First-principles data

TlHg3 (Pm-3m, no. 221) by r2SCAN meta-GGA -> absorption of a small sphere in water (400 to 700 nm) 16 μm²/μm³, absorption of a small sphere in water (700 to 1350 nm) 8.4 μm²/μm³
Rh3Mn (Pm-3m, no. 221) by r2SCAN meta-GGA -> wavelength (dip in reflectance) 410 nm, reflectance (dip in reflectance) 66 %